Computed values

CdHg3ZnS5 in Cm, neutral S vacancy (V_S) (site 3 of 5), calculated in a cell of 30 atoms
functional: DFT-HSE06
theoretical largest Eg near the Fermi energy: 1.457 eV
theoretical E_LUMO − E_HOMO: 1.457 eV

Mg3Zn4O7 in C2/m, neutral Zn vacancy (V_Zn) (site 1 of 2), calculated in a cell of 42 atoms
functional: DFT-r2SCAN
theoretical largest Eg near the Fermi energy: 3.046 eV
theoretical E_LUMO − E_HOMO: 0.000 eV

HgCoC4N4Se4 in P1, substitutional S impurity at the N site (S_N), site fraction 1/8
functional: DFT-HSE06
theoretical largest Eg near the Fermi energy: 1.579 eV
theoretical E_LUMO − E_HOMO: 1.579 eV
net spin magnetic moment per cell: 5 μB
max. atomic spin moment ms: 2.563 μB

two-layer pseudowollastonite (CaSiO3), substitutional Ag impurity at the Ca site (Ag_Ca) (site 2 of 2), site fraction 1/6
functional: r2SCAN0
remark: doubtful
theoretical largest Eg near the Fermi energy: 3.630 eV

CaGeP2O8 in C2/c
functional: DFT-HSE06
theoretical largest Eg near the Fermi energy: 6.449 eV
theoretical E_LUMO − E_HOMO: 6.449 eV

SrBi2O6 in P-31m, Al substituting for Bi, 1 in 6
functional: r2SCAN50
remark: doubtful
theoretical largest Eg near the Fermi energy: 2.576 eV
lab value: undoped SrBi2O6 (P-31m): optical gap 1.93 eV (diffuse reflectance)

PdGeS3, In substituting for Pd in a sheet, 1 in 4
functional: DFT-HSE06
remark: doubtful
theoretical largest Eg near the Fermi energy: 1.207 eV

X2-Sc2SiO5, neutral Si self-interstitial (Si_i), calculated in a cell of 32 atoms
functional: RS-DDH
remark: doubtful
theoretical largest Eg near the Fermi energy: 3.033 eV

KNbP2O8 in C2/c, substitutional Ge impurity at the P site (Ge_P), site fraction 1/8
functional: HSE12
theoretical largest Eg near the Fermi energy: 3.480 eV
theoretical E_LUMO − E_HOMO: 3.480 eV
net spin magnetic moment per cell: 1 μB
max. atomic spin moment ms: 0.745 μB

InGa6P7 in R3, neutral P vacancy (site 3 of 3), 28-atom cell
functional: TPSSh
theoretical largest Eg near the Fermi energy: 1.365 eV
theoretical E_LUMO − E_HOMO: 0.000 eV

LiNi2IO6 in R3, neutral Ni-on-I antisite defect (Ni_I), calculated in a cell of 40 atoms
functional: DFT-HSE06
remark: doubtful
theoretical largest Eg near the Fermi energy: 1.878 eV

Ga4GeSb2Te in I-42m, substitutional Cd impurity at the Ga site (Cd_Ga), site fraction 1/16
functional: DFT-r2SCAN
theoretical largest Eg near the Fermi energy: 0.314 eV
theoretical E_LUMO − E_HOMO: 0.000 eV